Compound  System  Method  Remark  Optical permittivity along a  Optical permittivity along b  Optical permittivity along c
rutile TiO2  (100) film clamped to the lattice of SnO2, space group Pnn2, the ideal rutile cell's axes  LDA  the same calculation in PBEsol on the r2SCAN+rVV10 structure missed its lab check  6.71  7.55  6.91
rutile TiO2 with 1 Al for Ti and 1 Cl for O in 16 formula units  lowest arrangement found, stress-free, space group Cm, the ideal rutile cell's axes a ≤ b  LDA  the same calculation in PBEsol on the r2SCAN+rVV10 structure missed its lab check; the rutile cell can't hold a distortion that may lower it  6.85  6.85  8.28
Ruddlesden-Popper Sr2TiO4  (001) film clamped to the lattice of LaNiO3, space group I4/mmm, the ideal Ruddlesden-Popper cell's axes a ≤ b  LDA  the same calculation in PBEsol on the r2SCAN+rVV10 structure missed its lab check  5.21  5.21  4.81
Sr3Hf2O7 member of the Ruddlesden-Popper homologous series  (001) film at 0% biaxial strain, space group Cmc21, the ideal Ruddlesden-Popper cell's axes a ≤ b  PBEsol on r2SCAN+rVV10 geometries  this method missed its lab check  4.22  4.22  4.20
perovskite SrTiO3 with 1 C for Ti in 4 formula units  stress-free, space group P1, pseudocubic axes a ≤ b ≤ c  PBEsol on r2SCAN+rVV10 geometries  this method missed its lab check  4.62  4.74  4.79
rutile-type TiO2 with 4 substitutional Al on the Ti sublattice and 2 vacancies on the O sublattice per 12-formula-unit cell  lowest arrangement found, stress-free, space group Pmma, the ideal rutile cell's axes a ≤ b  PBEsol  the same calculation in PBEsol on the r2SCAN+rVV10 structure missed its lab check  5.00  5.00  5.94
(La, Al) co-substituted perovskite SrTiO3 (1 La on Sr sites and 1 Al on Ti sites per 4 formula units)  energetically most favorable arrangement found, (001) epilayer at -3% biaxial strain, P2 space group, pseudocubic frame with a ≤ b  PBEsol on r2SCAN+rVV10 geometries  this method missed its lab check; for one orientation of the dopants  5.69  5.83  5.60
Ca3Hf2O7 member of the Ruddlesden-Popper homologous series  Cmc2_1 (No. 36), relaxed to zero stress, a ≤ b along the ideal RP parent axes  PBEsol  the same calculation in PBEsol on the r2SCAN+rVV10 structure missed its lab check  4.22  4.22  4.14
rutile TiO2 with 2 Al for Ti and 1 O vacancy in 16 formula units  lowest arrangement found, stress-free, space group Fmm2, the ideal rutile cell's axes a ≤ b  PBEsol on r2SCAN+rVV10 geometries  this method missed its lab check  6.22  6.22  7.67
perovskite BaSnO3  (111) film at 0% biaxial strain, space group R-3c, pseudocubic axes a ≤ b ≤ c  LDA  the same calculation in PBEsol on the r2SCAN+rVV10 structure missed its lab check; its symmetry isn't settled  4.78  4.78  4.78
rutile-type TiO2 with 2 substitutional Ga on the Ti sublattice and 2 interstitial H per 8-formula-unit cell  space group P1, lowest-energy configuration sampled, fully relaxed at zero pressure, a ≤ b in the parent rutile frame  PBEsol on r2SCAN+rVV10 geometries  this method missed its lab check  5.84  5.91  6.93
perovskite-type BaTiO3  P4mm film in (001) orientation, in-plane lattice locked to SrVO3, pseudocubic axes labeled so that a ≤ b  PBEsol on r2SCAN+rVV10 geometries  this method missed its lab check  6.00  6.00  4.98
rutile TiO2 with 2 Zn for Ti and 2 O vacancies in 8 formula units  lowest arrangement found, stress-free, space group P1, the ideal rutile cell's axes a ≤ b  LDA  the same calculation in PBEsol on the r2SCAN+rVV10 structure missed its lab check; the rutile cell is probably only metastable  5.74  5.71  6.20
rutile-type TiO2 with 1 Zr substituted for Ti per 8 formula units  (101)-oriented film, in-plane lattice fixed to that of MoO2, space group P1, axes as in undistorted rutile  LDA  the same calculation in PBEsol on the r2SCAN+rVV10 structure missed its lab check; for one orientation of the dopants  6.31  6.59  8.09
rutile-type TiO2 with 1 substitutional Y on the Ti sublattice and 1 interstitial Li per 8-formula-unit cell  space group P1, lowest-energy configuration sampled, fully relaxed at zero pressure, a ≤ b in the parent rutile frame  LDA  the same calculation in PBEsol on the r2SCAN+rVV10 structure missed its lab check  5.87  6.10  7.12
rutile TiO2 with 4 Ce for Ti in 8 formula units  one quasi-random cell, stress-free, space group P1, the ideal rutile cell's axes a ≤ b  PBEsol on r2SCAN+rVV10 geometries  this method missed its lab check; the rutile cell is partly reconstructed  6.46  6.66  7.66
perovskite SrTiO3:C (1 C_Ti per 8 f.u.)  stress-free, space group P1, pseudocubic axes a ≤ b ≤ c  PBEsol  the same calculation in PBEsol on the r2SCAN+rVV10 structure missed its lab check  5.44  5.37  5.39
anatase-type TiO2 with 1 Mg on the Ti sublattice and 1 Mg in interstitial positions per 16 formula units  energetically preferred among the configurations studied, free of stress, space group No. 25 (Pmm2), a ≤ b (ideal anatase host axes)  LDA  the same calculation in PBEsol on the r2SCAN+rVV10 structure missed its lab check  6.54  6.38  5.93
r-TiO2 (rutile phase)  (001) film with in-plane lattice parameters fixed to those of RuO2, P42/mnm symmetry, ideal rutile axes ordered a ≤ b  PBEsol on r2SCAN+rVV10 geometries  this method missed its lab check  7.66  7.66  8.67
rock-salt MgO with 2 Be for Mg in 16 formula units  lowest arrangement found, stress-free, space group Cc, pseudocubic axes a ≤ b ≤ c  PBEsol  the same calculation in PBEsol on the r2SCAN+rVV10 structure missed its lab check  3.21  3.21  3.18
perovskite SrTiO3 with 2 Na for Sr and 1 O vacancy in 4 formula units  lowest arrangement found, stress-free, space group Cm, pseudocubic axes a ≤ b ≤ c  PBEsol on r2SCAN+rVV10 geometries  this method missed its lab check  5.31  4.89  4.64
perovskite-type BaTiO3  (001)-oriented film under +3% biaxial strain, Amm2 phase, pseudocubic axes with a ≤ b  PBEsol  the same calculation in PBEsol on the r2SCAN+rVV10 structure missed its lab check  5.39  5.39  6.02
rutile TiO2 with 4 Sc for Ti and 4 Sb for Ti in 8 formula units  lowest arrangement found, stress-free, space group Cmmm, the ideal rutile cell's axes a ≤ b  PBEsol on r2SCAN+rVV10 geometries  this method missed its lab check  4.39  4.39  4.92
rutile TiO2 supercell (24 formula units) containing 1 oxygen vacancy and 2 Y substituting for Ti  space group P1, lowest-energy configuration sampled, fully relaxed at zero pressure, a ≤ b in the parent rutile frame  LDA  the same calculation in PBEsol on the r2SCAN+rVV10 structure missed its lab check; the rutile cell can't hold a distortion that may lower it  6.55  6.57  7.69
anatase polymorph of TiO2 with 1 O-site vacancy and substitution of 2 Ti by Bi per 12 formula units  most favorable arrangement found, P1 symmetry, no external stress, a ≤ b in the ideal anatase frame  PBEsol on r2SCAN+rVV10 geometries  this method missed its lab check; the anatase cell is partly reconstructed  6.12  6.26  5.85
yttrium-doped TiO2 anatase (4 Y in place of titanium and 2 vacant oxygen sites in 8 formula units)  lowest-energy configuration found, relaxed to zero stress, space group C2/c, parent anatase axes with a ≤ b  PBEsol on r2SCAN+rVV10 geometries  this method missed its lab check; the anatase cell is probably only metastable; the anatase cell is partly reconstructed  4.20  4.17  4.24
perovskite SrHfO3  (111) film at +2% biaxial strain, space group P21/c, pseudocubic axes a ≤ b ≤ c  r2SCAN+rVV10  not checked against measurements; from finite fields, so perhaps 2-3% low  4.06  4.06  4.04
rutile-type TiO2 with 6 Zr substituted for Ti per 8 formula units  space group Cm, single quasi-random configuration, relaxed stress-free cell, referred to ideal rutile axes with a ≤ b  PBEsol on r2SCAN+rVV10 geometries  this method missed its lab check  5.34  5.34  6.12
perovskite SrTiO3:Ba (1 Ba_Sr per 4 f.u.)  (001) film at +1% biaxial strain, space group Pmm2, pseudocubic axes a ≤ b  PBEsol on r2SCAN+rVV10 geometries  this method missed its lab check; for one orientation of the dopants  5.90  5.90  6.26
anatase-type TiO2 with Sn occupying 1 of the Ti sites in 8 formula units  fully relaxed, P-42m, axes of the ideal anatase cell, a ≤ b  PBEsol  the same calculation in PBEsol on the r2SCAN+rVV10 structure missed its lab check  6.38  6.38  5.94
r-TiO2 (rutile phase)  (111) film, -2% biaxial strain, space group C2/m, ideal rutile axes with a ≤ b  LDA  the same calculation in PBEsol on the r2SCAN+rVV10 structure missed its lab check  7.56  7.56  8.75
Sc-doped anatase TiO2 with 1 Sc on the Ti sublattice and 1 H at interstitial sites per 8 f.u.  minimum-energy configuration among those tried, stress σ = 0, SG Cm, ideal anatase axes a ≤ b  r2SCAN+rVV10  not checked against measurements; from finite fields, so perhaps 2-3% low  5.81  5.46  5.33